Simulation summary

| Crystal | Symmetry | Case | Method | Remark | Result | lab value |
|---|---|---|---|---|---|---|
| zirconium dioxide | - | slab model of the (001) surface, ca. 8 Å thick, outermost oxygen exchanged for sulfur | PBEsol | - | conduction band minimum below the vacuum level 5.2 eV | - |
| TlGeVCl6 | P312 | neutral H interstitial, 27-atom cell, from the pure elements | WC | doubtful: it includes the strain energy of another functional's geometry | ΔEf 0.9 eV | - |
| FeB | Cmcm | (100) surface, 4.2 Å film | PBEsol | - | work function φ 4.8 eV | FeB (Pnma): work function = 3.6 eV |
| Au6Ag2In | No. 12 | - | LDA | - | calculated band gap Eg 0.0 eV | - |